Calculated properties

Q: What does DFT-r2SCAN give for the (11-20) surface of PbSiGe2 in P3m1 (10.4 Å film) (remark: doubtful: it includes the strain energy of another functional's geometry)?
A: The surface energy is 0.7 J/m2.

Q: What does MEAM (force field) give for Fe3Co2Ni(110) surface in P4/mmm (4.1 Å film)?
A: The surface energy is 2.1 J/m2.

Q: What does DFT-PBE give for fcc gold(111) surface (4.7 Å film)?
A: The surface energy is 0.7 J/m2.
In the lab, Au (Fm-3m) shows a mean surface energy of 1.37 J/m².

Q: What does DFT-PBEsol give for rocksalt magnesia(110) surface (4.5 Å film) (remark: doubtful: it includes the strain energy of another functional's geometry)?
A: The surface energy is 2.7 J/m2.
In the lab, MgO (Fm-3m) shows a surface energy of 1.2 J/m² (single crystal, solid-vapour).